Computed values

With PW91, we obtain for the wurtzite CuCl(11-20) surface (P63mc, hexagonal) (5.7 Å slab) an electron affinity of 3.38 eV.

With WC, we obtain for the (11-20) surface of Cd2ZnSeTe2 (P3m1) (4.4 Å film) an electron affinity of 3.17 eV.

Calculations on a sheet of MoO2 with GGA-PBE yield an electron affinity of 5.65 eV.

With rVV10, we obtain for a two-dimensional crystal of ordered Sn0.5Ge0.5BrI (P2/m, monoclinic) (layer count 2) an electron affinity of 4.43 eV.

With HSE, we obtain for the diamond cubic Si(1 1 1) surface (slab thickness 19.0 Å, H-passivated) an electron affinity of 3.59 eV.

With GGA-PBEsol, we obtain for the BeSiP2(11-20) surface (R3m, rhombohedral) (7.2 Å slab) an electron affinity of 5.05 eV.

With PBE0@PBE, we obtain for the Ta2O5(0 1 0) surface (Pmmn, orthorhombic) (6.5 Å slab) an electron affinity of 2.74 eV. Experimentally, Ta2O5 (phase not stated) has an electron affinity of 3.3 eV.

Calculations on a sheet of Bi2Te2Se (R-3m) (3 layers) with PBE+D3 yield an electron affinity of 4.65 eV.

Calculations on the ordered Sn0.5Ge0.5O2(0 1 0) surface (P21212, orthorhombic) (10.2 Å slab) with PBE+D3(BJ) yield an electron affinity of 6.05 eV.

Calculations on the wurtzite AlN(10-10) surface (13.5 Å slab) with GGA-PBE yield an electron affinity of 2.78 eV. When AlN (P63mc) is measured, the electron affinity is 1.9 eV.

With HSE06@PBE, we obtain for the R-Nb2O5(1 0 0) surface (6.4 Å slab) an electron affinity of 3.10 eV. When Nb2O5 (phase not stated) is measured, the electron affinity is 4.25 eV (from conduction band minimum versus vacuum).

With HSE06@PBE, we obtain for a two-dimensional crystal of SnSSe (P63mc, hexagonal) (layer count 2) (remark: doubtful) an electron affinity of 5.37 eV.